Simulation summary

HSE06 on r2SCAN geometries run on amorphous In-Zn-O with In:Zn = 1:2, O atom (neighbours Zn at 2.05 Å (which has 4 O), In at 2.14 Å (3 O), In at 2.20 Å (6 O), In at 2.36 Å (6 O); 4.83 Å from the defect) at an O vacancy holding one H (charge 0; as H on metal; the missing O was bonded to 4 Zn; nearest metals Zn at 1.7 Å, Zn at 1.8 Å, Zn at 2.3 Å, Zn at 3.2 Å and Zn at 3.4 Å) (remark: a learned potential made the glass; this form is never the stable one in HSE06) finished: l = 0 component of the spin population in the atom's PAW augmentation sphere = 0.006 electrons, atomic p spin population (PAW sphere) = 0.080 electrons
r2SCAN+rVV10 run on Si0.5Ge0.5(100)-(2×1), with one Cl on each dimer atom, after adsorbing 6.5 O per nm², 1.23 nm² cell (remark: a rebuilt layer, which a real surface needn't reach; one random arrangement of the alloy) finished: average Bader charge, before surface modification, on surface Ge atoms that receive 1 added O = 0.34 e, average Bader charge on surface Ge atoms with 1 added O, after surface modification = 0.97 e, mean length of the intact back bonds to Ge, Si before the modification (surface Ge bonded to 1 O of the added atoms) = 2.423 Å, mean length of the intact back bonds to Ge, Si after the modification (surface Ge bonded to 1 O of the added atoms) = 2.406 Å
r2SCAN with HSE06 band edges run on monoclinic HfO2 (P21/c), fluorine at an interstitial site (F_i), in the growth that favours it most, with chemical potentials relative to the elements of -2.79 eV for F (remark: a lower state may be missing; the guest may have taken a host atom's site; not checked against measurements) finished: defect formation energy at the valence band maximum (q = +1) = 0.78 eV
scalar-relativistic CCSD(T) run on two-atom system of uncharged C and P in free space, lowest electronic state found, relative to the separate atoms (remark: not checked against measurements) finished: interaction energy at a separation of 0.07 Å = 11625.7 eV, interaction energy at a separation of 0.1 Å = 6895.8 eV, interaction energy at a separation of 0.125 Å = 4848.0 eV, interaction energy at a separation of 0.15 Å = 3589.0 eV, interaction energy at a separation of 0.2 Å = 2184.5 eV, interaction energy at a separation of 0.25 Å = 1433.6 eV
LAK ΔSCF on r2SCAN geometries run on amorphous Ga-Zn oxide (Ga:Zn = 5:1), Ga atom (with a share of the trapped electrons; neighbours O at 1.91, 1.91 and 1.92 Å; nearest metal Ga at 2.48 Å; 2.0 Å from the defect) at an O vacancy holding one H (charge -1; as H on metal; the missing O was bonded to 3 Ga; nearest metals Ga at 1.3 Å, Ga at 2.0 Å, Ga at 2.4 Å, Ga at 3.0 Å and Ga at 3.5 Å) (remark: not checked against measurements; a learned potential made the glass; metals trap two of the electrons, and in HSE06 such forms are almost never as stable as charge +1; without the cell's charged background, about 0.2 eV higher per unit of positive charge) finished: gallium 2p core-level binding energy minus its mean value in the film without defects = -0.69 eV
RPBE on r2SCAN geometries run on WSi2 (tungsten silicide) (I4/mmm), Al_i migration (remark: not checked against measurements) finished: in-plane migration barrier, (001) plane = 0.90 eV, upper bound on the migration barrier for three-dimensional diffusion = 3.39 eV
r2SCAN on r2SCAN+rVV10 geometries run on clean Mo(110), C atom (bonded to 4 C) of intact adsorbed tBuCOOH, coverage 0.89 per nm² finished: Bader atomic charge q(C) in the electronic ground state = 0.11 e, atoms-in-molecules (AIM) charge on C with the core vacancy present and its charge counted = -0.98 e, increase in the adsorbate's Bader electron population with the core hole (an overestimate of the charge transfer) = 0.46
HSE06 on r2SCAN geometries run on amorphous In-Ga-Zn-O (In:Ga:Zn = 1:3:6), O atom (bonded to 1 Ga and 2 Zn; to 1 Ga and 3 Zn without the defect; 3.10 Å from the defect) at interstitial H (charge +1; as a hydroxyl; nearest metals Zn at 2.5 Å, Zn at 2.5 Å, In at 2.7 Å, Ga at 2.9 Å and Zn at 3.0 Å) (remark: such values missed their lab check; a learned potential made the glass; the structure isn't a minimum in HSE06) finished: ¹⁷O NMR quadrupolar coupling parameter C_Q = 3.86 MHz
CCSD(T)//ωB97X-D3(BJ) run on gas-phase dissociative electron attachment e⁻ + BHMeCl → BMeCl + H⁻ (remark: not checked against measurements) finished: 0 K thermochemical limit for the reaction = 3.71 eV
r2SCAN-D4/SMD//B3LYP-D4 run on hydrolytic cleavage of the Si–F bond in Si(OH)2F-F in liquid water, 3 further explicit waters, in pure water, an alternative to the lowest path found, associative path (remark: this method missed its lab check) finished: maximum Gibbs energy rise from the reactants or any minimum to a later transition state at 25 °C = 42.7 kJ mol⁻¹
rev-vdW-DF2//r2SCAN+rVV10 run on bare Ru(0001), RuO4 adsorbed on a full inhibitor layer of butylphosphonic acid (bound by BuPO3H2 → PC4H10O3* + ½ H2; 5.7 per nm²), less one molecule per cell,, 1.57 nm² cell (remark: not checked against measurements; it binds more strongly between the inhibitors; the adsorbed precursor is ionized, so this holds only at about one per cell; the reference layer relaxed to a lower form) finished: adsorption energy of the intact molecule, negative when bound = -1.19 eV
LAK on r2SCAN geometries run on amorphous In-Ga-Zn-O (In:Ga:Zn = 4:2:3), O atom (neighbours Zn at 2.00 Å (which has 5 O), In at 2.10 Å (5 O), In at 2.23 Å (5 O), In at 2.26 Å (6 O); 2.58 Å from the defect) at an O vacancy holding two H (charge 0; as two H on metals; the missing O was bonded to 3 In; nearest metals In at 2.0 Å, In at 2.2 Å, In at 2.3 Å, Ga at 3.0 Å and Zn at 3.1 Å) (remark: such values missed their lab check; a learned potential made the glass; the sign means little, as η is near 1) finished: ¹⁷O NMR quadrupolar coupling parameter C_Q = -1.55 MHz, asymmetry parameter of the nuclear quadrupole interaction = 0.94
ωB97X-D3(BJ) run on metathesis reaction TaI5 + BH3 → TaHI4 + BH2I in the gas phase finished: length of the new tantalum–hydrogen bond in the first reaction product = 1.72 Å, Mayer bond order (MBO) of the newly formed Ta–H bond in the first product = 0.93, Hirshfeld charge q(Ta) in the first product = 0.34 e, r_B–I (new bond in product 2) = 2.10 Å, BO_Mayer(B–I) of the new bond in product 2 = 1.36, Hirshfeld charge on B in the second product = 0.12 e
ωB97M-V/SMD//B3LYP-D4 with no outer waters run on aqueous conversion of [In(CN)(H2O)6]²⁺ (pentagonal bipyramidal, singlet, ligand bound by 1 C) to [In(CN)(H2O)5]²⁺ (octahedral, singlet, ligand bound by 1 C), balanced by liquid water; ligand, in any protonation state: cyanide (remark: not checked against measurements) finished: change in standard Gibbs free energy at 25 °C = -16.9 kJ mol⁻¹
PBE0-D3(BJ) on r2SCAN+rVV10 geometries run on hydrogenated a-SiCN containing 39 atom % H (Si36N22C28H54 supercell), reaction Si-CH3 + CH3OH → Si-OCH3 + CH4 of one molecule with one Si-CH3 bond, at the bond with the lowest transition state found (remark: barely checked against measurements; the glass is a bond-switching model; probably about 0.2 eV too low, to judge by coupled cluster on molecules) finished: barrier height from the molecule's lowest-energy configuration adjacent to the bond = 1.76 eV
ωB97M-V//ωB97X-D3(BJ) run on gaseous W(OMe)3⁺, cation of: trimethoxotungsten finished: 2S+1 (ground state) = 1